Computed values

Within HSE, BaSrTiTe₂Se₂ (space group P2₁) (remark: doubtful: the cell and its end members may not have kept one structure) is found to have a mixing enthalpy with respect to P21/m BaSrTiSe₄ and P21/m BaSrTiTe₄ of 4.454 meV per atom.